Calculated properties

r²SCAN predicts that Li3CsS2 in No. 164 (biaxially strained by +2% in the (0001) plane) has a conduction-band effective mass of 0.44 m_0.

r2SCAN+rVV10 gives PbCs2GeI6 in No. 225 a conduction-band effective mass of 0.13 m_0.

PBEsol predicts that TaCrO4 in No. 109 (biaxially strained by +2.4% in the (110) plane) (remark: doubtful) has a conduction-band effective mass of 1.65 m_0.

LDA gives half-Heusler NiScSb (remark: doubtful: the gap is so narrow that the bands may be inverted) a conduction-band effective mass of 0.82 m_0.

r²SCAN predicts that a sheet of ZrHfS4 (biaxially strained in plane by +1.5%) (remark: doubtful) has a conduction-band effective mass of 0.58 m_0.

PBEsol predicts that Zr3HfSe8 in No. 38 (remark: doubtful: the gap is so narrow that the bands may be inverted) has a conduction-band effective mass of 0.52 m_0.

r²SCAN predicts that PbBaO3 in No. 74 (+0.5% strain applied along the [100] axis) has a conduction-band effective mass of 0.55 m_0.

PBEsol predicts that BaMg2S3 in Cmcm has a conduction-band effective mass of 0.37 m_0.

GLLB-SC gives TiSiC2 in No. 156 (remark: doubtful) a conduction-band effective mass of 0.40 m_0.

PBEsol predicts that Ti3Sr2BaO9 in No. 123 (uniaxially strained by +3% along [110], zero transverse strain) has a conduction-band effective mass of 0.56 m_0.

mBJ gives PbK2GeO4 in No. 5 a conduction-band effective mass of 1.40 m_0.

PBEsol predicts that ZnSiN2 in No. 160 has a conduction-band effective mass of 0.22 m_0.

PBE gives CrO3 in No. 40 (biaxially strained by -3.6% in the (001) plane) (remark: doubtful: the k-points may have missed a band edge, or a crossing of bands) a conduction-band effective mass of 5.31 m_0.

PBEsol+D3(BJ) predicts that HgZnSe2 in P-3m1 has a conduction-band effective mass of 0.08 m_0.

PBE predicts that Zr3Si3N8 in No. 174 (fixed Ge3Si3N8 cell) has a conduction-band effective mass of 0.47 m_0.

PBE+D3(BJ) predicts that In3Se2S in Cm (-1% biaxial strain in the (100) plane) has a conduction-band effective mass of 0.09 m_0.